Simulation summary

At the RPBE level, marcasite FeTe2 (010) (space group Pnnm) (t_film = 15.6 Å) (remark: doubtful) shows a density of states at the Fermi energy of 0.502 states/eV per atom.
According to PBEsol, the (110) surface of Ag (space group Fm-3m) (7.2 Å film) has a density of states at the Fermi energy of 0.264 states/eV per atom.
At the PBEsol level, hexagonal LuS (10-10) (space group P6_3/mmc) (t_film = 15.7 Å) shows a density of states at the Fermi energy of 0.709 states/eV per atom.
According to LDA, the (010) surface of FeB-type TiSi (space group Pnma) (3.6 Å film) has a density of states at the Fermi energy of 0.706 states/eV per atom.
According to PBE, monoclinic LuZrAu4 (100) (space group C2/m) (t_film = 13.3 Å) has a density of states at the Fermi energy of 0.580 states/eV per atom.
At the LDA level, the (111) surface of RuAg2 (space group Fm-3m) (7.2 Å film) shows a density of states at the Fermi energy of 0.813 states/eV per atom, a spin polarisation in the vicinity of the Fermi level of -58.07 % and a maximum spin magnetic moment on a single atom of 1.581 μ_B.
According to PBEsol, the (001) surface of CoPdSi2 (space group P21) (9.2 Å film) has a density of states at the Fermi energy of 0.625 states/eV per atom.
At the LDA level, a sheet of MnFeP2Te6 (space group R3) (2 layers) shows a density of states at the Fermi energy of 0.693 states/eV per atom, a spin polarisation in the vicinity of the Fermi level of -46.29 % and a maximum spin magnetic moment on a single atom of 2.881 μ_B.